| Crystal | Symmetry | System | Functional | Remark | ΔE_sub [eV] |
|---|---|---|---|---|---|
| V6IrNi | Pm-3 | Ru substituting for Ir, 1 in 4 | hybrid DFT (HSE06) | - | 0.87 |
| A15 Mo3Ge | - | Zn on the Mo site (ZnMo), substitution level 1/24 | optPBE-vdW | - | 1.51 |
| MgLaRhSi2 | I-4m2 | Sb on the Si site (SbSi), substitution level 1/10 | optB86b-vdW | doubtful: it includes the strain energy of another functional's geometry | 0.00 |
| Cd5ZnTe6 | R3 | Cl on the Te site (ClTe) (site 3 of 4), substitution level 1/12 | hybrid DFT (HSE06) | doubtful: it includes the strain energy of another functional's geometry | 0.85 |
| TaNi6Zn | P4/mmm | Nb on the Ta site (NbTa), substitution level 1/4 | DFT (r2SCAN) | - | 0.28 |
| NbIr | P4/mmm | Ti on the Nb site (TiNb), substitution level 1/16 | DFT (r2SCAN) | - | -0.50 |
| ordered Hg0.5Zn0.5Se0.25Te0.75 | Pm | P on the Se site (PSe) (site 1 of 2), substitution level 1/4 | r2SCAN+D3(BJ) | - | 1.10 |
| ZrSi2 | C2/c | Ni on the Si site (NiSi) (next to 2 Si and 6 Zr), substitution level 1/20 | hybrid DFT (HSE06) | - | 0.26 |
| K6CuSi2O8 | P-1 | P on the O site (PO) (site 4 of 4), substitution level 1/16 | DFT (PBEsol) | doubtful: two programs disagree under PBEsol | 5.53 |
| ordered Sc0.5Al0.5N | P3m1 | Ge on the Al site (GeAl) (site 1 of 2), substitution level 1/8 | SevenNet-0 (machine-learned potential) | - | 2.28 |
| CaMgLaAg | P4mm | In on the Mg site (InMg), substitution level 1/8 | DFT (PBEsol) | - | -0.94 |
| ScHfP2 | I41/amd | Y on the Hf site (YHf), substitution level 1/8 | r2SCAN+SOC | - | -0.81 |